Calculated properties

[PET-OMat-S (machine-learned potential)] PbCsCl3 in Cmcm: highest zone-centre vibration of the computed cell = 212.5 cm⁻¹
[DFT-HSE06] ordered Mg0.5Hg0.5S in Pmn21: highest zone-centre vibration of the computed cell = 348.9 cm⁻¹
[DFT-PBEsol] ordered Zn0.75Hg0.25S in P-43m: highest zone-centre vibration of the computed cell = 314.8 cm⁻¹
[MACE-MPA-0 (machine-learned potential)] LuCu2O4 in I41/a: highest zone-centre vibration of the computed cell = 580.4 cm⁻¹
[r2SCAN+D3(BJ)] ordered Hf0.5Ti0.5S2 in P2/m: highest zone-centre vibration of the computed cell = 368.7 cm⁻¹
[DFT-HSE06] SnAgScS3 in Cmc21: highest zone-centre vibration of the computed cell = 351.8 cm⁻¹
[CHGNet 0.3.0 (machine-learned potential)] Sr2FeTaO6 in Fm-3m (remark: not the ground state): highest zone-centre vibration of the computed cell = 872.8 cm⁻¹
[PET-MAD-S 1.6 (machine-learned potential)] Au3Cu3As2 in Fmmm: highest zone-centre vibration of the computed cell = 334.9 cm⁻¹
[DFT-HSE06] NbTa2 in Fd-3m: highest zone-centre vibration of the computed cell = 268.9 cm⁻¹
[PET-MAD-S 1.6 (machine-learned potential)] FrCs2I3Cl6 in C2/m: highest zone-centre vibration of the computed cell = 260.4 cm⁻¹, energy of mixing from FrICl2 and CsICl2 in the R-3m structure = -2.471 meV/atom
[DFT-r2SCAN] BaSrBiBr in R-3m: highest zone-centre vibration of the computed cell = 124.4 cm⁻¹
[DFT-r2SCAN] In3Na2Br4Cl in C2/m: highest zone-centre vibration of the computed cell = 171.1 cm⁻¹, energy of mixing from Na2In3Br5 and Na2In3Cl5 in the C2/m structure = 7.242 meV/atom